Formula, Space group, Functional, Result, experimental value
V3Eu5O7S6, "Pmmn, no. 59", DFT-r2SCAN, O 2p orbital occupancy per atom 4.8; occupied O 2p band center relative to the Fermi level -3.64 eV; S 3p orbital occupancy per atom 4.6; occupied S 3p band center relative to the Fermi level -2.44 eV, -
LiAlO2, P41212, DFT-r2SCAN, heat of formation -3.0 eV per atom, "formation enthalpy -1188.7 kJ/mol, or -3.0799 eV/atom (γ, 298.15 K, solution calorimetry)"